First-principles data

Compound & Space group & System & Method & Remark & Hole mass (harmonic mean over directions) [m_e] & experimental value \\
\hline
β-tridymite SiO2 & P63/mmc & +2.4% shear strain between [1-100] and [0001] & DFT (r2SCAN) & doubtful & 1.472 & - \\
C2H18ZnN2O12S2 & P-1 & at 1 GPa & rVV10 & doubtful & 4.702 & - \\
GeS2 & P42/nmc & at 2 GPa & rVV10 & doubtful & 1.274 & - \\
C6N6O3 & P2_1 & biaxial ε∥ = +1.5%, (001) plane & r²SCAN+rVV10 & doubtful & 4.631 & - \\
Ba2Lu2O5 & Ima2 & +1.5% biaxial strain in the (100) plane & DFT (r2SCAN) & doubtful & 0.911 & - \\
CsInS2 & R-3m & - & DFT-LDA & - & 0.690 & - \\
Ba2SnI6 & R-3m & - & DFT (r2SCAN) & doubtful & 1.364 & - \\
Bi2Se3 & P31c & +2% biaxial strain in the (10-10) plane & PBEsol+D3(BJ) & doubtful & 0.671 & unstrained Bi2Se3 (R-3m): hole mass 0.25 m_e (density-of-states, from transport) \\
zinc-blende Si0.5Ge0.5 & F-43m & - & GFN1-xTB (tight binding) & - & 0.207 & - \\
RbCd4P2As & R-3m & - & DFT (r2SCAN) & doubtful: the gap is so narrow that the bands may be inverted & 0.083 & - \\
La2YIn3S6 & C2/m & - & WC & - & 0.348 & - \\
S & P3221 & +4.5% biaxial strain in the (11-20) plane & DFT-LDA & - & 1.564 & - \\